Calculated properties

Within PBEsol, Zr4MoN4 (space group I4/m, #87) (+1.5% (001) biaxial strain, out-of-plane dimension fixed) is found to have a density of states within about 0.2 eV of the Fermi level of 0.272 states/eV per atom, an energy relative to the unstrained cell of 10.60 meV/atom and a mean in-plane stress, positive in tension of 8.855 GPa.